DFT results

Q: What does HSE06 hybrid DFT give for a nearest-neighbor Y_Hf–W_Hf pair in monoclinic HfO2 (charge -1, spin 1, about C1 symmetry, nucleus: O with 2 Hf at 2.04 to 2.10 Å and 1 W at 2.07 Å, 2.07 Å from the atom with the most spin)?
A: The smallest-magnitude principal value of the ¹⁷O hyperfine tensor is 2.90 MHz, the intermediate-magnitude principal value of the ¹⁷O hyperfine tensor is -3.18 MHz, the principal component of A(¹⁷O) with the largest absolute value is 7.57 MHz and the A_iso^core(¹⁷O) is 2.22 MHz.

Task: estimate the rev-vdW-DF2 result for the reaction Ni(dmap)2* → Ni(CH3N(CH3)CH2C(CH3)O)(dmap)* + H* on Ni/Si-terminated NiSi(111) precovered with 2.6 H per nm² (1.54 nm² cell, dmap: 1-dimethylamino-2-propoxide) (remark: the layer rearranges into a higher form than its reference, and a lower one may exist).
Answer: r(C···H) of the scissile bond in the transition structure 1.61 Å, transition-state imaginary-mode wavenumber with immobile slab atoms, sign dropped 818 cm^-1, transition-state net Bader charge of the adsorbate -1.89 e and change in forward activation energy on including zero-point energy -0.19 eV

Task: estimate the rev-vdW-DF2 result for Ru(chd)(CO)2 adsorbed on Al/Ru-terminated RuAl(110) (chd: 1,3-cyclohexadiene).
Answer: sum of net atomic Bader charges over the adsorbate -0.80 e, Δφ on adsorption at 1.77 nm² per adsorbate -0.25 eV and highest harmonic vibrational frequency of the adsorbate 3107 cm^-1

Task: estimate the PBE0-D3(BJ)//ωB97X-D3(BJ) result for the gas-phase dissociative electron attachment e⁻ + MnCp(CO)(OH2) → MnCp(CO)⁻ + H2O (remark: not checked against measurements; a ground state's spin is unsure).
Answer: thermochemical reaction threshold ΔE(0 K) -0.36 eV